Calculated properties

Within r²SCAN on HSE06 geometries, silver incorporated on the gallium sublattice in GaAs (charge -1, spin 1/2, about C1 symmetry, nucleus: As with 3 Ga at 2.40 to 2.43 Å and 1 Ag at 2.51 Å, 4.09 Å from the atom with the most spin) (remark: sensitive to the k-mesh; the isotropic part lacks core polarization; in a test radical the isotropic part was over 25% off the all-electron value) is found to have an isotropic ⁷⁵As hyperfine coupling a of 27.5 MHz and an axial ⁷⁵As hyperfine coupling b (A∥ = a + 2b) of 19.9 MHz.